Calculated properties

Al on Si's site near the interface of SiO2 on the polar faces of 4H-SiC, 5.9 Å into the 4H-SiC from interface 1, the Si face, (0001), of 4H-SiC against SiO2 / TASK (remark: one site in one model; the same calculation in HSE06 missed its lab check) / transition level above valence band of 4H-SiC (0/-1) 0.24 eV